At the PBEsol on r2SCAN geometries level, copper impurity atoms dissolved in TaN (#189) (Δμ_i ≤ 0 and vacancy E_f ≥ 0 as the only bounds on the rich limits, no limits from other compounds) (remark: not checked against measurements; may not be converged with the cell's size; this route is in doubt) shows an equilibrium activation energy of diffusion as an interstitial, from its most stable site (Ta-rich) of 5.60 eV and an equilibrium activation energy of diffusion as an interstitial, from its most stable site (N-rich) of 8.29 eV. According to DFT (r2SCAN), osmium impurity atoms dissolved in WN (#221) (Δμ_i ≤ 0 and vacancy E_f ≥ 0 as the only bounds on the rich limits, no limits from other compounds) (remark: not checked against measurements; a lower, disordered structure isn't counted; a lower resting form isn't counted; this route is in doubt) has an equilibrium activation energy of diffusion as an interstitial, from its most stable site (W-rich) of 5.75 eV and an equilibrium activation energy of diffusion as an interstitial, from its most stable site (N-rich) of 6.71 eV. At the PBEsol on r2SCAN geometries level, palladium impurity atoms dissolved in TiSi2 (#63) (Δμ_i ≤ 0 and vacancy E_f ≥ 0 as the only bounds on the rich limits, no limits from other compounds) (remark: not checked against measurements) shows an equilibrium activation energy of diffusion as an interstitial, from its most stable site (Ti-rich) of 5.75 eV and an equilibrium activation energy of diffusion as an interstitial, from its most stable site (Si-rich) of 4.74 eV. According to DFT (r2SCAN), iron impurity atoms dissolved in V2N (#162) (Δμ_i ≤ 0 and vacancy E_f ≥ 0 as the only bounds on the rich limits, no limits from other compounds) (remark: not checked against measurements) has an equilibrium activation energy of diffusion as an interstitial, from its most stable site (V-rich) of 3.74 eV and an equilibrium activation energy of diffusion as an interstitial, from its most stable site (N-rich) of 5.38 eV. According to optB86b-vdW on r2SCAN geometries, iron impurity atoms dissolved in MoP (#187) (Δμ_i ≤ 0 and vacancy E_f ≥ 0 as the only bounds on the rich limits, no limits from other compounds) (remark: not checked against measurements) has an equilibrium activation energy of diffusion as an interstitial, from its most stable site (Mo-rich) of 3.45 eV and an equilibrium activation energy of diffusion as an interstitial, from its most stable site (P-rich) of 4.82 eV. According to RPBE on r2SCAN geometries, magnesium impurity atoms dissolved in Ni3Si (#221) (Δμ_i ≤ 0 and vacancy E_f ≥ 0 as the only bounds on the rich limits, no limits from other compounds) (remark: not checked against measurements) has an equilibrium activation energy of diffusion as an interstitial, from its most stable site (Ni-rich) of 5.35 eV and an equilibrium activation energy of diffusion as an interstitial, from its most stable site (Si-rich) of 4.93 eV. According to DFT (r2SCAN), gold impurity atoms dissolved in TiB2 (#191) (Δμ_i ≤ 0 and vacancy E_f ≥ 0 as the only bounds on the rich limits, no limits from other compounds) (remark: not checked against measurements; may not be converged with the cell's size; this route is in doubt) has an equilibrium activation energy of diffusion as an interstitial, from its most stable site (Ti-rich) of 9.11 eV and an equilibrium activation energy of diffusion as an interstitial, from its most stable site (B-rich) of 9.89 eV. At the optB86b-vdW on r2SCAN geometries level, dissolved Ag in NbC (Fm-3m) (rich limits set by the pure elements or spontaneous vacancies, ignoring other compounds) (remark: not checked against measurements; this route is in doubt) shows an equilibrium activation energy of diffusion as an interstitial, from its most stable site (Nb-rich) of 7.48 eV and an equilibrium activation energy of diffusion as an interstitial, from its most stable site (C-rich) of 7.46 eV. At the optB86b-vdW on r2SCAN geometries level, platinum impurity atoms dissolved in ZrB2 (#191) (Δμ_i ≤ 0 and vacancy E_f ≥ 0 as the only bounds on the rich limits, no limits from other compounds) (remark: not checked against measurements; may not be converged with the cell's size; this route is in doubt) shows an equilibrium activation energy of diffusion as an interstitial, from its most stable site (Zr-rich) of 9.43 eV and an equilibrium activation energy of diffusion as an interstitial, from its most stable site (B-rich) of 9.20 eV.